1. amorphous HfO2 with a surface OH density of 6.7 nm⁻², surface Hf atom (bonded to 6 O, and to N of the adsorbate; 3.3 Å below the adsorbate-free surface's top heavy atom) beside intact adsorbed NF3, coverage 0.84 per nm²: r²SCAN ΔSCF on r²SCAN+rVV10 geometries (remark: its lab check passed, but had no case like this; one small patch, and a learned potential made the glass; less sure for a transition metal in a compound) XPS chemical shift of Hf 4f7/2 from the substrate component 0.27 eV, initial-state contribution to the Hf 4f7/2 core-level shift relative to the substrate peak 0.17 eV, Hf 4f7/2 XPS shift due to final-state effects, measured from the substrate's own peak 0.10 eV